Computed values

1. GeSi7 [No. 199]: DFT-r2SCAN enthalpy of formation 0.00 eV per atom
2. PbCd24Be7O32 [No. 8]: DFT-HSE06 atomic volume 13.6 Å3/atom
3. HfGeS3 [No. 62]: r2SCAN+rVV10 modulus of rigidity 18 GPa, elastic modulus (E) 45 GPa
4. Ti5Sn2 [No. 12]: DFT-r2SCAN enthalpy of formation -0.33 eV per atom
5. Ti5TaN6 (10-1) [No. 12]: DFT-r2SCAN surface energy γ 1.47 J m⁻²
6. Ca4Ti4O11 [No. 1]: r2SCAN+U modulus of rigidity 82 GPa, elastic modulus (E) 209 GPa
7. CdZn3O4 (11-20) [No. 156]: DFT-r2SCAN surface energy γ 0.92 J m⁻²
8. Pr2Pa2O7 [No. 227]: DFT-r2SCAN atomic volume 15.3 Å3/atom
9. MgRu2O6 [No. 162]: DFT-r2SCAN atomic volume 10.9 Å3/atom
10. Y3Ag [No. 62]: DFT-r2SCAN enthalpy of formation -0.13 eV per atom
11. Li2ZnGeO4 [No. 7]: evGW0 theoretical band gap 6.58 eV
12. VP2O7 [No. 43], point defect v_{V}[0], under vanadium-rich conditions: r2SCAN+U defect formation energy 11.46 eV
13. Hf5N4 [No. 166]: DFT-r2SCAN degree of elongation of the equilibrium particle shape 1.05, Wulff shape flatness 1, Wulff area ratio A_{hkl}/A_total for the dominant form 58.5 %, weighted surface energy of the Wulff shape 1.69 J m⁻², nanoparticle formation energy (size 5 nm) -1.489 eV per atom, particle sphericity from the Wulff construction 0.85
14. In2SnBr6 [R3], (20-25) surface: r2SCAN+rVV10 surface energy γ 0.24 J m⁻²
15. BeCdSi2As4 [No. 82], point defect Rh_{Si}: the study of a defect (r2SCAN, against HSE06's band edges) E_f(defect) at EF = (EV + EC)/2 for the most favorable chemical potentials 1.98 eV
16. AgCu3Ga4Se8 [No. 1]: r2SCAN+rVV10 ρ 5.65 g/cc, energy relative to competing phases 6 meV/atom, atomization energy per atom 3.62 eV per atom
17. Ho2Rh3In [No. 166]: DFT-r2SCAN ρ 11.07 g/cc, energy relative to competing phases 128 meV/atom, density of states at the Fermi level 0.53 per eV per atom
18. La3MgCu3 (130) [No. 63]: DFT-r2SCAN (remark: on (130), C next to La, H to Cu and La) CH4 dissociation barrier relative to the adsorbed molecule at the r2SCAN level 0.87 eV, Ea(CH4(g) dissociative adsorption, r2SCAN) 0.674 eV, r2SCAN dissociative adsorption energy of CH4 (adjacent fragments) -0.67 eV, r2SCAN TS energy for CH4 dissociation relative to the gas-phase molecule and clean surface 0.67 eV
19. CdZn4Se5 [No. 119]: the study of doping limits (r2SCAN+rVV10, against HSE06's band edges) CBM energy minus n-type Fermi-level pinning energy -0.10 eV, p-type pinning energy relative to the VBM -0.41 eV, min(n-type doping limit below CBM, p-type doping limit above VBM) -0.41 eV
20. HfZr3N [Pmn21], (211) surface: DFT-r2SCAN surface energy γ 1.91 J m⁻²
21. Nb3SeI3Br4 [No. 156]: G₀W₀@r2SCAN theoretical Eg^QP (G₀W₀) 1.43 eV
22. MnPdGe [Pnma]: DFT-r2SCAN K0 111 GPa
23. Ga2SnTe [No. 122]: r2SCAN+rVV10 atomic volume 29.6 Å3/atom
24. LiSrBS3 [Pnma]: an estimate of Ce³⁺'s light (r2SCAN+U ΔSCF and a learned potential's force constants, scaled to measurement) estimated Ce³⁺ 5d→4f emission energy 2.54 eV
25. Li4Ir [No. 124]: r2SCAN+rVV10 enthalpy of formation -0.03 eV per atom
26. Cu2PS4 (100) [No. 82]: DFT-r2SCAN work function Φ 5.38 eV
27. LaMg6Sn2 [No. 164]: DFT-r2SCAN enthalpy of formation -0.27 eV per atom
28. MgCd2Se2S [Cmc21]: an optimally tuned hybrid with spin-orbit coupling theoretical band gap 3.09 eV
29. Gd2Mg3Cd [P63/mmc]: DFT-r2SCAN (remark: the magnetic order is undecided) magnetization M 2.82 μ_B/atom
30. La2InSi2 [No. 127]: r2SCAN+rVV10 ρ 5.92 g/cc, energy relative to competing phases 15 meV/atom, atomization energy per atom 4.91 eV per atom, density of states at the Fermi level 0.44 per eV per atom
31. Ba3Ge5 (221) [No. 63]: DFT-r2SCAN surface energy γ 0.57 J m⁻²
32. Nb6FeAl [No. 200]: DFT-r2SCAN enthalpy of formation -0.11 eV per atom